Calculated properties

formula  symmetry  system  theory  median mean free path Λ of thermal energy carriers [nm]  median group velocity v_g of the heat carriers [km/s]  median relaxation time τ of the heat carriers [ps]
rhombohedral Sn₂Ru₃Ta₂  R3m  at 600 kelvin  DFT-r2SCAN  25  2.6  8.0
orthorhombic CrAsS₃  Pnma  at 300 kelvin  r2SCAN+rVV10  22  2.3  9.0
orthorhombic CuLuO₃  Pnma  at 300 kelvin  DFT-r2SCAN  35  2.6  13
orthorhombic AgF₂  Pbcn  at 300 kelvin  r2SCAN+rVV10  8.8  1.6  5.3
monoclinic AlCdCuS₃  Cm  at 600 kelvin  DFT-r2SCAN  70  2.6  21
orthorhombic Bi₂Rh₂NbY  Pmn2₁  at 300 kelvin  DFT-r2SCAN  61  2.1  26
triclinic NiCaP₂O₇  P-1  at 600 kelvin  r2SCAN+U  7.1  3.3  2.0
rhombohedral YMn₃B₄O₁₂  R3  at 600 kelvin  r2SCAN+U  8.4  3.4  2.3